Calculated properties

formula & space group & system & method & computed E$_g$ [eV] & expt. \\
\hline
CdO & F$\bar{4}$3m, cubic & at a pressure of 3 GPa & TPSSh & 0.47 & CdO (phase not stated) at ambient pressure: band gap = 0.84 eV (low-temperature data where available) \\